Relaxed structures from a DFT study of the reaction N-TaCl4* + N2H4 → N-TaCl3(NHNH2)* + HCl (co-reactant's ligand exchange; following N-H* + TaCl5 → N-TaCl4* + HCl; the grafted Ta is bonded to one N of the surface; one surface proton has also moved) on β-Si3N4(0001) with 6.0 NH2 and 6.0 NH per nm²

They can include metastable forms, forms that only their symmetry keeps from distorting, and reference structures, such as a clean host or a free molecule. Many lattices were held, and may come from another functional. Learned potentials proposed many of the starting structures, and made any amorphous part.

A slab (4 Cl, 48 H, 71 N, 45 Si and 1 Ta atoms), relaxed in r2SCAN+rVV10 with the first 60 atoms held:
169
Lattice="13.1581 0 0 -6.5791 11.3953 0 0 0 27.5" pbc="T T F"
H 10.907 0.976 6
H 6.859 1.361 6
H 1.971 1.461 6
H 4.328 4.775 6
H 0.28 5.159 6
H 8.55 5.26 6
H -2.251 8.573 6
H 6.859 8.958 6
H 1.971 9.058 6
H 4.546 1.866 6.36
H -0.657 2.727 6.36
H 9.268 3.005 6.359
H -2.033 5.664 6.36
H 5.922 6.525 6.36
H 2.69 6.803 6.359
H 4.546 9.463 6.36
H -0.657 10.323 6.36
H -3.89 10.602 6.359
N 8.772 0 7.197
Si 10.487 0.212 7.197
Si 7.731 1.378 7.197
Si 1.52 2.207 7.197
N -0.203 2.392 7.197
N 4.609 2.426 7.197
N 8.752 2.779 7.197
N 2.193 3.798 7.197
Si 3.908 4.011 7.197
Si 1.152 5.177 7.197
Si 8.099 6.006 7.197
N -1.97 6.225 7.197
N 6.376 6.19 7.197
N 2.173 6.577 7.197
N -4.386 7.597 7.197
Si -2.672 7.809 7.197
Si 7.731 8.975 7.197
Si 1.52 9.804 7.197
N -0.203 9.989 7.197
N 4.609 10.023 7.197
N -4.406 10.375 7.197
N 4.386 0 8.649
N 10.985 1.02 8.649
N 1.97 1.372 8.649
N 6.782 1.406 8.649
Si 5.059 1.591 8.649
Si -1.152 2.42 8.649
Si 9.251 3.586 8.649
N -2.193 3.798 8.649
N 4.406 4.818 8.649
N 0.203 5.205 8.649
N 8.549 5.171 8.649
Si -1.52 5.39 8.649
Si 5.427 6.218 8.649
Si 2.672 7.384 8.649
N 4.386 7.597 8.649
N -2.173 8.617 8.649
N 1.97 8.969 8.649
N 6.782 9.003 8.649
Si 5.059 9.188 8.649
Si -1.152 10.017 8.649
Si -3.908 11.183 8.649
Si 10.492 0.201 10.105
Si 7.739 1.388 10.103
Si 1.503 2.206 10.101
N -0.22 2.396 10.096
N 4.617 2.418 10.094
N 8.764 2.788 10.092
N 2.187 3.8 10.126
Si 3.909 3.997 10.096
Si 1.153 5.182 10.099
Si 8.09 6.007 10.1
N -1.963 6.214 10.09
N 6.362 6.186 10.091
N 2.189 6.583 10.107
N -4.386 7.598 10.122
Si -2.666 7.802 10.101
Si 7.741 8.99 10.101
Si 1.501 9.806 10.108
N -0.219 9.987 10.096
N 4.613 10.005 10.099
N -4.399 10.394 10.094
N 2.193 11.389 10.126
N 6.796 1.423 11.549
N 4.381 4.823 11.548
N 8.534 5.172 11.549
Si 2.7 7.435 11.517
N -2.168 8.604 11.548
N 4.388 0.006 11.642
N 10.99 0.997 11.558
N 1.958 1.385 11.553
Si 5.083 1.588 11.555
Si -1.168 2.403 11.559
Si 9.242 3.596 11.558
N 10.964 3.797 11.644
N 0.21 5.242 11.556
Si -1.525 5.389 11.554
Si 5.429 6.202 11.552
N 4.399 7.597 11.65
N 1.935 8.96 11.578
N 6.8 9.02 11.552
Si 5.089 9.196 11.565
Si -1.164 10.008 11.561
Si -3.909 11.204 11.556
N -0.148 2.429 12.928
N 4.574 2.464 12.933
N 8.745 2.727 12.937
N 6.427 6.214 12.931
N -2.025 6.257 12.932
N -0.165 10.015 12.942
N 4.558 10.05 12.939
N -4.407 10.337 12.935
Si 10.471 0.23 13.033
Si 7.713 1.364 13.027
Si 1.543 2.21 13.019
Si 3.91 4.021 13.011
Si 1.083 5.101 13.028
Si 8.124 6.007 13.014
N 2.19 6.561 13.023
Si -2.686 7.836 13.016
Si 7.735 8.968 13.017
N 8.768 0.004 13.141
N -4.387 7.597 13.148
Si 1.525 9.819 13.056
N 2.198 3.818 13.152
H 3.053 6.278 13.548
H 4.199 1.834 13.643
H 9.49 2.69 13.634
H -2.464 5.629 13.61
H 6.103 6.919 13.598
H -3.65 10.285 13.622
H -0.523 10.663 13.646
H -0.537 3.005 13.672
H 1.801 7.296 13.655
H 4.311 9.439 13.714
N 10.899 1.119 14.44
N 6.716 1.277 14.417
N 2.113 1.413 14.43
N 4.294 5.002 14.363
N 0.116 5.136 14.425
N 8.693 5.187 14.417
N -2.284 8.752 14.408
N 6.754 8.873 14.413
H 5.251 5.276 14.528
H -0.598 5.852 14.475
N 1.931 8.959 14.493
H 1.821 0.459 14.589
H 11.882 1.246 14.639
H 6.091 2.041 14.627
H 8.382 4.24 14.586
H -1.312 8.924 14.627
H 6.1 9.599 14.66
H 7.167 0.913 15.25
H 3.774 4.882 15.221
H 7.172 8.476 15.243
H 10.399 0.816 15.27
H 2.086 1.958 15.281
H 0.632 5.093 15.297
H 8.698 5.733 15.269
H -2.769 8.471 15.251
Ta 2.087 8.83 16.303
Cl 2.291 6.456 16.645
Cl 4.456 8.952 16.561
Cl 2.018 11.178 16.818
Cl -0.207 8.64 16.919
N 2.287 8.796 18.741
H 2.228 7.826 19.049
H 3.236 9.081 18.973
H 0.473 9.293 19.33
H 1.503 10.511 19.314
N 1.411 9.549 19.64

A slab (3 Cl, 47 H, 71 N, 45 Si and 1 Ta atoms), relaxed in r2SCAN+rVV10 with the first 60 atoms held:
167
Lattice="13.1581 0 0 -6.5791 11.3953 0 0 0 27.5" pbc="T T F"
H 10.907 0.976 6
H 6.859 1.361 6
H 1.971 1.461 6
H 4.328 4.775 6
H 0.28 5.159 6
H 8.55 5.26 6
H -2.251 8.573 6
H 6.859 8.958 6
H 1.971 9.058 6
H 4.546 1.866 6.36
H -0.657 2.727 6.36
H 9.269 3.005 6.359
H -2.033 5.664 6.36
H 5.922 6.525 6.36
H 2.689 6.803 6.359
H 4.546 9.463 6.36
H -0.657 10.323 6.36
H -3.89 10.602 6.359
N 8.772 0 7.197
Si 10.487 0.212 7.197
Si 7.731 1.379 7.197
Si 1.52 2.207 7.197
N -0.203 2.392 7.197
N 4.609 2.426 7.197
N 8.752 2.779 7.197
N 2.193 3.798 7.197
Si 3.908 4.011 7.197
Si 1.152 5.177 7.197
Si 8.099 6.006 7.197
N -1.97 6.225 7.197
N 6.376 6.191 7.197
N 2.173 6.577 7.197
N -4.386 7.597 7.197
Si -2.672 7.809 7.197
Si 7.731 8.975 7.197
Si 1.52 9.804 7.197
N -0.203 9.989 7.197
N 4.609 10.023 7.197
N -4.406 10.375 7.197
N 4.386 0 8.649
N 10.985 1.02 8.649
N 1.97 1.372 8.649
N 6.783 1.406 8.649
Si 5.059 1.591 8.649
Si -1.152 2.42 8.649
Si 9.251 3.586 8.649
N -2.193 3.799 8.649
N 4.406 4.818 8.649
N 0.203 5.205 8.649
N 8.549 5.171 8.649
Si -1.52 5.389 8.649
Si 5.427 6.218 8.649
Si 2.672 7.384 8.649
N 4.386 7.597 8.649
N -2.173 8.617 8.649
N 1.97 8.969 8.649
N 6.782 9.003 8.649
Si 5.059 9.188 8.649
Si -1.152 10.017 8.649
Si -3.908 11.183 8.649
Si 10.493 0.201 10.104
Si 7.739 1.39 10.103
Si 1.504 2.204 10.102
N -0.219 2.397 10.095
N 4.618 2.417 10.096
N 8.762 2.791 10.093
N 2.19 3.797 10.127
Si 3.911 3.997 10.097
Si 1.155 5.179 10.098
Si 8.092 6.007 10.102
N -1.961 6.215 10.092
N 6.363 6.186 10.091
N 2.192 6.579 10.099
N -4.386 7.599 10.126
Si -2.666 7.802 10.104
Si 7.74 8.989 10.104
Si 1.499 9.809 10.099
N -0.221 9.987 10.094
N 4.616 10.007 10.099
N -4.401 10.393 10.096
N 2.194 11.391 10.123
Si 2.704 7.435 11.503
N 4.384 0.002 11.644
N 10.991 1.002 11.554
N 1.955 1.38 11.555
N 6.798 1.42 11.55
Si 5.085 1.582 11.555
Si -1.167 2.407 11.556
Si 9.242 3.598 11.56
N -2.194 3.799 11.645
N 4.386 4.822 11.553
N 0.212 5.237 11.555
N 8.537 5.176 11.552
Si -1.522 5.39 11.556
Si 5.434 6.203 11.554
N -2.17 8.602 11.555
N 1.94 8.96 11.556
N 6.801 9.017 11.559
Si 5.09 9.199 11.565
Si -1.167 10.007 11.559
Si -3.913 11.199 11.562
N 4.402 7.599 11.651
N -0.148 2.435 12.926
N 4.579 2.454 12.935
N 8.742 2.729 12.937
N 6.43 6.21 12.936
N -2.012 6.258 12.938
N -0.16 10.02 12.932
N 4.562 10.059 12.938
N -4.412 10.333 12.947
Si 10.472 0.238 13.029
Si 7.715 1.364 13.031
Si 1.542 2.207 13.02
Si 3.913 4.009 13.008
Si 1.092 5.099 13.022
Si 8.13 6.007 13.023
N 2.198 6.549 12.994
Si -2.677 7.834 13.031
Si 7.726 8.963 13.032
Si 1.529 9.821 13.027
N 8.771 0.003 13.141
N 2.202 3.812 13.146
N -4.383 7.6 13.169
H 3.059 6.261 13.504
H 4.204 1.824 13.644
H 9.487 2.691 13.636
H -2.418 5.628 13.632
H 6.103 6.907 13.609
H 1.836 7.309 13.634
H -3.655 10.288 13.633
H -0.513 10.67 13.637
H -0.536 3.014 13.669
H 4.281 9.449 13.701
N 10.896 1.147 14.426
N 6.733 1.274 14.427
N 2.112 1.414 14.433
N 4.309 4.961 14.392
N 0.161 5.137 14.444
N 8.694 5.183 14.423
N -2.248 8.736 14.43
N 1.959 8.887 14.391
N 6.724 8.858 14.429
H 5.291 5.164 14.533
H 1.817 0.463 14.602
H 11.883 1.279 14.603
H 8.391 4.234 14.592
H -0.509 5.884 14.567
H -1.268 8.906 14.618
H 6.1 2.022 14.663
H 6.083 9.6 14.67
H 7.127 0.827 15.247
H 10.448 0.791 15.265
H 2.096 1.964 15.282
H 3.851 4.695 15.263
H 0.694 5.009 15.297
H 8.721 5.725 15.276
H -2.708 8.442 15.283
H 7.188 8.518 15.263
H 3.602 6.717 15.473
Ta 2.07 8.705 16.186
N 2.994 6.95 16.256
Cl 4.096 9.863 16.688
Cl 0.164 7.462 16.988
N 2.899 5.792 17.08
Cl 0.896 10.599 17.077
H 1.958 5.807 17.475
H 3.536 5.893 17.87

A slab (3 Cl, 47 H, 71 N, 45 Si and 1 Ta atoms), relaxed in r2SCAN+rVV10 with the first 60 atoms held:
167
Lattice="13.1581 0 0 -6.5791 11.3953 0 0 0 27.5" pbc="T T F"
H 10.907 0.976 6
H 6.859 1.361 6
H 1.971 1.461 6
H 4.328 4.775 6
H 0.28 5.159 6
H 8.55 5.26 6
H -2.251 8.573 6
H 6.859 8.958 6
H 1.971 9.058 6
H 4.546 1.866 6.36
H -0.657 2.727 6.36
H 9.269 3.005 6.359
H -2.033 5.664 6.36
H 5.922 6.525 6.36
H 2.689 6.803 6.359
H 4.546 9.463 6.36
H -0.657 10.323 6.36
H -3.89 10.602 6.359
N 8.772 0 7.197
Si 10.487 0.212 7.197
Si 7.731 1.379 7.197
Si 1.52 2.207 7.197
N -0.203 2.392 7.197
N 4.609 2.426 7.197
N 8.752 2.779 7.197
N 2.193 3.798 7.197
Si 3.908 4.011 7.197
Si 1.152 5.177 7.197
Si 8.099 6.006 7.197
N -1.97 6.225 7.197
N 6.376 6.191 7.197
N 2.173 6.577 7.197
N -4.386 7.597 7.197
Si -2.672 7.809 7.197
Si 7.731 8.975 7.197
Si 1.52 9.804 7.197
N -0.203 9.989 7.197
N 4.609 10.023 7.197
N -4.406 10.375 7.197
N 4.386 0 8.649
N 10.985 1.02 8.649
N 1.97 1.372 8.649
N 6.783 1.406 8.649
Si 5.059 1.591 8.649
Si -1.152 2.42 8.649
Si 9.251 3.586 8.649
N -2.193 3.799 8.649
N 4.406 4.818 8.649
N 0.203 5.205 8.649
N 8.549 5.171 8.649
Si -1.52 5.389 8.649
Si 5.427 6.218 8.649
Si 2.672 7.384 8.649
N 4.386 7.597 8.649
N -2.173 8.617 8.649
N 1.97 8.969 8.649
N 6.782 9.003 8.649
Si 5.059 9.188 8.649
Si -1.152 10.017 8.649
Si -3.908 11.183 8.649
Si 10.494 0.2 10.107
Si 7.739 1.389 10.106
Si 1.502 2.206 10.1
N -0.22 2.395 10.094
N 4.623 2.418 10.098
N 8.76 2.791 10.092
N 2.19 3.798 10.127
Si 3.912 3.997 10.098
Si 1.155 5.181 10.097
Si 8.09 6.007 10.102
N -1.963 6.214 10.09
N 6.363 6.187 10.091
N 2.191 6.58 10.101
N -4.387 7.599 10.124
Si -2.668 7.801 10.102
Si 7.739 8.99 10.103
Si 1.503 9.809 10.1
N -0.219 9.989 10.095
N 4.616 10.006 10.098
N -4.399 10.393 10.094
N 2.194 11.392 10.126
Si 2.702 7.433 11.508
N 4.385 0.007 11.645
N 10.994 0.992 11.559
N 1.958 1.384 11.552
N 6.802 1.416 11.559
Si 5.089 1.588 11.56
Si -1.17 2.402 11.557
Si 9.24 3.598 11.558
N 10.962 3.796 11.642
N 4.389 4.822 11.552
N 0.211 5.24 11.552
N 8.534 5.177 11.553
Si -1.523 5.386 11.551
Si 5.432 6.205 11.554
N 4.401 7.599 11.647
N -2.175 8.605 11.553
N 1.943 8.964 11.556
N 6.802 9.024 11.558
Si 5.088 9.198 11.566
Si -1.17 10.009 11.553
Si -3.911 11.203 11.556
N -0.14 2.445 12.917
N 4.577 2.462 12.941
N 8.74 2.731 12.935
N 6.427 6.217 12.938
N -2.02 6.254 12.931
N -0.157 10.013 12.92
N 4.554 10.049 12.943
N -4.405 10.336 12.939
Si 10.479 0.236 13.048
Si 7.727 1.361 13.044
Si 1.545 2.214 13.013
Si 3.913 4.021 13.014
Si 1.093 5.106 13.02
Si 8.125 6.008 13.023
N 2.194 6.554 13
Si -2.681 7.829 13.023
Si 7.73 8.969 13.029
Si 1.532 9.81 13.035
N 2.203 3.817 13.149
N -4.385 7.602 13.166
N 2.194 11.39 13.162
H 3.056 6.278 13.527
H 4.179 1.835 13.643
H 9.481 2.71 13.638
H -2.444 5.625 13.616
H 6.097 6.918 13.606
H 1.821 7.322 13.636
H -3.656 10.309 13.632
H -0.528 3.029 13.656
H 4.267 9.424 13.693
H -0.618 10.421 13.725
N 10.94 1.15 14.412
N 2.111 1.41 14.426
N 4.273 5.004 14.377
N 0.137 5.135 14.425
N 8.694 5.185 14.423
N -2.243 8.711 14.436
N 1.894 8.852 14.398
N 6.745 8.889 14.427
N 6.865 1.438 14.524
H -0.564 5.86 14.499
H 1.797 0.462 14.58
H 11.922 1.319 14.569
H 6.149 2.146 14.611
H 8.381 4.241 14.601
H 5.222 5.303 14.552
H 6.069 9.603 14.648
H -1.273 8.784 14.714
H 6.595 0.601 15.024
H 3.77 4.831 15.237
H 10.428 1.032 15.287
H 2.062 1.955 15.278
H 0.645 5.06 15.299
H 8.711 5.733 15.273
H -2.804 8.497 15.252
H 7.136 8.478 15.262
H 8.439 0.668 16.08
Ta 2.08 8.869 16.212
Cl 4.235 7.904 16.507
Cl 0.045 10.031 16.704
N 9.185 0.543 16.763
N 2.975 10.56 16.792
Cl 1.143 6.884 17.135
H 3.945 10.5 17.076
H 8.774 0.784 17.664

A slab (3 Cl, 47 H, 71 N, 45 Si and 1 Ta atoms), relaxed in r2SCAN+rVV10 with the first 60 atoms held:
167
Lattice="13.1581 0 0 -6.5791 11.3953 0 0 0 27.5" pbc="T T F"
H 10.907 0.976 6
H 6.859 1.361 6
H 1.971 1.461 6
H 4.328 4.775 6
H 0.28 5.159 6
H 8.55 5.26 6
H -2.251 8.573 6
H 6.859 8.958 6
H 1.971 9.058 6
H 4.546 1.866 6.36
H -0.657 2.727 6.36
H 9.269 3.005 6.359
H -2.033 5.664 6.36
H 5.922 6.525 6.36
H 2.689 6.803 6.359
H 4.546 9.463 6.36
H -0.657 10.323 6.36
H -3.89 10.602 6.359
N 8.772 0 7.197
Si 10.487 0.212 7.197
Si 7.731 1.379 7.197
Si 1.52 2.207 7.197
N -0.203 2.392 7.197
N 4.609 2.426 7.197
N 8.752 2.779 7.197
N 2.193 3.798 7.197
Si 3.908 4.011 7.197
Si 1.152 5.177 7.197
Si 8.099 6.006 7.197
N -1.97 6.225 7.197
N 6.376 6.191 7.197
N 2.173 6.577 7.197
N -4.386 7.597 7.197
Si -2.672 7.809 7.197
Si 7.731 8.975 7.197
Si 1.52 9.804 7.197
N -0.203 9.989 7.197
N 4.609 10.023 7.197
N -4.406 10.375 7.197
N 4.386 0 8.649
N 10.985 1.02 8.649
N 1.97 1.372 8.649
N 6.783 1.406 8.649
Si 5.059 1.591 8.649
Si -1.152 2.42 8.649
Si 9.251 3.586 8.649
N -2.193 3.799 8.649
N 4.406 4.818 8.649
N 0.203 5.205 8.649
N 8.549 5.171 8.649
Si -1.52 5.389 8.649
Si 5.427 6.218 8.649
Si 2.672 7.384 8.649
N 4.386 7.597 8.649
N -2.173 8.617 8.649
N 1.97 8.969 8.649
N 6.782 9.003 8.649
Si 5.059 9.188 8.649
Si -1.152 10.017 8.649
Si -3.908 11.183 8.649
Si 10.493 0.201 10.105
Si 7.739 1.389 10.103
Si 1.504 2.205 10.101
N -0.219 2.396 10.095
N 4.619 2.418 10.095
N 8.762 2.79 10.093
N 2.189 3.798 10.126
Si 3.911 3.998 10.097
Si 1.154 5.18 10.098
Si 8.091 6.007 10.102
N -1.963 6.214 10.089
N 6.363 6.188 10.091
N 2.192 6.579 10.102
N -4.386 7.599 10.128
Si -2.665 7.802 10.104
Si 7.741 8.99 10.102
Si 1.5 9.808 10.102
N -0.22 9.988 10.094
N 4.616 10.006 10.098
N -4.4 10.394 10.096
N 2.194 11.391 10.123
N 4.387 4.822 11.549
Si 2.699 7.432 11.51
N 4.388 0.007 11.642
N 10.997 0.996 11.557
N 1.956 1.384 11.555
N 6.798 1.421 11.551
Si 5.086 1.589 11.557
Si -1.166 2.404 11.559
Si 9.241 3.596 11.561
N 10.963 3.796 11.643
N 0.21 5.24 11.553
N 8.534 5.175 11.553
Si -1.524 5.387 11.551
Si 5.43 6.203 11.552
N 4.399 7.598 11.649
N -2.168 8.604 11.554
N 1.939 8.959 11.559
N 6.8 9.021 11.559
Si 5.086 9.196 11.563
Si -1.163 10.01 11.56
Si -3.907 11.205 11.558
N -0.146 2.433 12.929
N 4.583 2.466 12.937
N 8.744 2.725 12.938
N 6.435 6.226 12.929
N -2.032 6.253 12.927
N -0.16 10.018 12.933
N 4.564 10.049 12.943
N -4.397 10.334 12.942
Si 10.473 0.231 13.031
Si 7.717 1.357 13.03
Si 1.545 2.215 13.019
Si 3.912 4.021 13.014
Si 1.085 5.106 13.027
Si 8.131 6.011 13.021
N 2.193 6.555 13.009
Si -2.673 7.836 13.029
Si 7.737 8.969 13.017
Si 1.529 9.811 13.038
N 2.2 3.821 13.148
N 2.194 11.392 13.132
N -4.382 7.605 13.173
H 3.058 6.277 13.529
H 4.212 1.838 13.65
H 9.49 2.686 13.634
H -2.458 5.623 13.61
H 6.089 6.894 13.618
H 1.822 7.308 13.646
H -3.633 10.279 13.62
H -0.512 10.662 13.644
H -0.526 3.03 13.664
H 4.233 9.43 13.679
N 10.897 1.125 14.433
N 6.736 1.257 14.431
N 2.12 1.418 14.428
N 4.303 5.001 14.364
N 0.113 5.135 14.42
N 8.69 5.185 14.422
N -2.243 8.728 14.433
N 1.948 8.905 14.423
N 6.75 8.932 14.45
H 5.267 5.237 14.546
H -0.6 5.853 14.461
H 1.841 0.46 14.584
H 11.874 1.294 14.623
H 8.389 4.235 14.585
H -1.267 8.903 14.633
H 6.157 9.746 14.574
H 6.111 2.014 14.662
H 3.751 4.937 15.211
H 10.402 0.823 15.269
H 7.193 0.875 15.253
H 2.098 1.961 15.281
H 0.637 5.124 15.29
H 8.713 5.725 15.276
H -2.701 8.422 15.283
H 7.329 8.803 15.274
H 5.064 8.426 15.986
Ta 2.203 8.799 16.221
N 4.168 8.731 16.354
Cl 2.253 6.378 16.638
Cl 2.181 11.126 16.826
Cl 0.009 8.662 17.194
N 3.983 8.678 17.764
H 4.225 7.78 18.174
H 4.404 9.462 18.252

A slab (3 Cl, 47 H, 71 N, 45 Si and 1 Ta atoms), relaxed in r2SCAN+rVV10 with the first 60 atoms held:
167
Lattice="13.1581 0 0 -6.5791 11.3953 0 0 0 27.5" pbc="T T F"
H 10.907 0.976 6
H 6.859 1.361 6
H 1.971 1.461 6
H 4.328 4.775 6
H 0.28 5.159 6
H 8.55 5.26 6
H -2.251 8.573 6
H 6.859 8.958 6
H 1.971 9.058 6
H 4.546 1.866 6.36
H -0.657 2.727 6.36
H 9.268 3.005 6.359
H -2.033 5.664 6.36
H 5.922 6.525 6.36
H 2.69 6.803 6.359
H 4.546 9.463 6.36
H -0.657 10.323 6.36
H -3.89 10.602 6.359
N 8.772 0 7.197
Si 10.487 0.212 7.197
Si 7.731 1.378 7.197
Si 1.52 2.207 7.197
N -0.203 2.392 7.197
N 4.609 2.426 7.197
N 8.752 2.779 7.197
N 2.193 3.798 7.197
Si 3.908 4.011 7.197
Si 1.152 5.177 7.197
Si 8.099 6.006 7.197
N -1.97 6.225 7.197
N 6.376 6.19 7.197
N 2.173 6.577 7.197
N -4.386 7.597 7.197
Si -2.672 7.809 7.197
Si 7.731 8.975 7.197
Si 1.52 9.804 7.197
N -0.203 9.989 7.197
N 4.609 10.023 7.197
N -4.406 10.375 7.197
N 4.386 0 8.649
N 10.985 1.02 8.649
N 1.97 1.372 8.649
N 6.782 1.406 8.649
Si 5.059 1.591 8.649
Si -1.152 2.42 8.649
Si 9.251 3.586 8.649
N -2.193 3.798 8.649
N 4.406 4.818 8.649
N 0.203 5.205 8.649
N 8.549 5.171 8.649
Si -1.52 5.39 8.649
Si 5.427 6.218 8.649
Si 2.672 7.384 8.649
N 4.386 7.597 8.649
N -2.173 8.617 8.649
N 1.97 8.969 8.649
N 6.782 9.003 8.649
Si 5.059 9.188 8.649
Si -1.152 10.017 8.649
Si -3.908 11.183 8.649
Si 10.492 0.2 10.105
Si 7.739 1.388 10.103
Si 1.503 2.206 10.101
N -0.219 2.396 10.095
N 4.617 2.418 10.095
N 8.762 2.789 10.092
N 2.188 3.8 10.126
Si 3.91 3.998 10.098
Si 1.154 5.182 10.099
Si 8.09 6.007 10.101
N -1.963 6.215 10.09
N 6.363 6.187 10.091
N 2.19 6.581 10.104
N -4.386 7.599 10.127
Si -2.666 7.802 10.102
Si 7.74 8.99 10.104
Si 1.5 9.807 10.105
N -0.221 9.988 10.095
N 4.615 10.005 10.099
N -4.399 10.393 10.096
N 2.193 11.39 10.123
N 6.796 1.424 11.55
N 4.385 4.822 11.549
Si 2.7 7.434 11.514
N 4.386 0.008 11.644
N 10.993 0.996 11.555
N 1.958 1.385 11.554
Si 5.082 1.59 11.557
Si -1.167 2.402 11.557
Si 9.241 3.596 11.559
N 10.964 3.795 11.641
N 0.21 5.242 11.555
N 8.534 5.174 11.552
Si -1.525 5.385 11.55
Si 5.429 6.203 11.552
N 4.399 7.598 11.647
N -2.167 8.604 11.553
N 1.933 8.958 11.568
N 6.802 9.021 11.558
Si 5.089 9.196 11.566
Si -1.165 10.012 11.56
Si -3.911 11.204 11.559
N -0.146 2.434 12.925
N 4.58 2.466 12.938
N 8.746 2.728 12.939
N -2.037 6.248 12.928
N 6.428 6.219 12.931
N -0.166 10.024 12.939
N 4.558 10.05 12.939
N -4.406 10.334 12.941
Si 10.473 0.23 13.031
Si 7.716 1.363 13.025
Si 1.544 2.214 13.018
Si 3.913 4.023 13.016
Si 1.087 5.104 13.026
Si 8.124 6.009 13.017
N 2.194 6.558 13.015
Si -2.685 7.83 13.016
Si 7.727 8.969 13.032
Si 1.526 9.819 13.044
N 8.77 0.003 13.129
N 2.201 3.819 13.15
N -4.386 7.601 13.168
H 3.058 6.275 13.537
H 4.207 1.837 13.649
H 9.498 2.678 13.63
H -2.483 5.619 13.6
H 6.1 6.921 13.599
H -3.663 10.308 13.64
H -0.505 10.7 13.628
H -0.536 3.008 13.671
H 1.819 7.305 13.651
H 4.277 9.435 13.7
N 10.901 1.127 14.43
N 6.728 1.263 14.426
N 2.11 1.412 14.43
N 4.29 5.006 14.367
N 0.116 5.141 14.421
N 8.69 5.184 14.42
H -0.615 5.841 14.44
N -2.223 8.712 14.428
N 1.953 8.937 14.447
N 6.741 8.87 14.426
H 5.243 5.287 14.542
H -1.23 8.873 14.546
H 1.788 0.467 14.592
H 11.885 1.256 14.623
H 6.114 2.033 14.645
H 8.389 4.23 14.568
H 6.064 9.575 14.675
H 7.217 0.922 15.25
H 3.752 4.917 15.219
H 10.41 0.818 15.266
H 2.071 1.962 15.279
H 0.638 5.154 15.292
H 8.653 5.718 15.278
H -2.637 8.343 15.276
H 7.145 8.461 15.257
Ta 2.091 8.84 16.259
Cl 2.239 6.46 16.667
Cl 4.432 8.906 16.815
H -0.73 9.198 16.82
Cl 2.172 11.223 16.79
N 0.225 8.873 16.896
N 0.784 8.865 18.204
H 0.67 9.743 18.703
H 0.51 8.057 18.753
